First-principles data

| Crystal | Symmetry | Method | Result |
|---|---|---|---|
| ZnFeSn2O6 | P1 | r2SCAN+U | dE_g/dP 7.6 meV/GPa; calculated dE_g/d ln V -1.15 eV; normalized volume derivative of the magnetic moment, (V/M)(dM/dV) 0.00; K 152 GPa |
| Sr3In8Ga3 | Immm | DFT (r2SCAN) | Re εr at 633 nm wavelength -6.0; ε2 at 633 nm 26 |
| DyOs2Si2 | I4/mmm | DFT (r2SCAN) | ħω_p (intraband, unscreened) 4.85 eV; lowest unscreened intraband plasma energy over electric-field directions 4.41 eV; lowest plasmon energy ħω_pl 21.07 eV; solar-weighted absorptance of an optically thick sample 47 %; T_lum (film thickness 10 nm) 45 %; spectral width of the indefinite-permittivity range 0.00 eV |
| AgCu2F6 | P21/c | r2SCAN+U | ΔE_hull 16 meV per atom; volumetric mass density 5.13 g/cm3 |